Computed values

1. Mg2ScSn (space group P4/mmm), +2.4% biaxial strain in the (001) plane: r2SCAN density of states within about 0.2 eV of the Fermi level 0.368 states/eV per atom, mean Fermi velocity 6.578 10⁵ m/s, energy relative to the unstrained cell 10.75 meV/atom, mean in-plane stress, positive in tension 3.168 GPa
2. CdZn4O5 (space group R3m): TPSS (remark: doubtful: the gap is so narrow that the bands may be inverted) electron effective mass 0.07 m_e
3. InAlO3 (space group R3c): PBEsol bulk modulus 181 GPa
4. tetragonal Mo2CuAl (space group P4/mmm): PBEsol density of states within about 0.2 eV of the Fermi level 0.492 states/eV per atom, mean Fermi velocity 5.528 10⁵ m/s, Drude plasma energy (mean over directions) 6.068 eV, Drude plasma energy (in the basal plane) 6.624 eV, Drude plasma energy (along c) 4.766 eV, resistivity times mean free path, ρλ (mean over directions) 9.185 10⁻¹⁶ Ω m²
5. rhombohedral ordered Hg0.5Zn0.5Se (space group R3m): r2SCAN (remark: without LO-TO splitting) highest zone-center phonon 223 cm-1
6. cubic ZrRuCoAl (space group F-43m): PBEsol+DMFT largest lasting moment of a d shell in the paramagnet 0.068 μB, largest instantaneous moment of a d shell 1.420 μB, mass enhancement of the quasiparticles 1.261
7. LaRh2Zn2B (space group P4/mmm): r2SCAN lattice constant a 4.132 Å, lattice constant c 5.758 Å, density 8.213 g/cm³, mean distance to the nearest neighbour 2.379 Å
8. tetragonal Ca2AgIn (space group P4/mmm): r2SCAN density of states within about 0.2 eV of the Fermi level 0.611 states/eV per atom, Drude plasma energy (mean over directions) 5.507 eV, Drude plasma energy (in the basal plane) 5.943 eV, Drude plasma energy (along c) 4.510 eV, resistivity times mean free path, ρλ (mean over directions) 12.67 10⁻¹⁶ Ω m², resistivity times mean free path, ρλ (in the basal plane) 11.76 10⁻¹⁶ Ω m²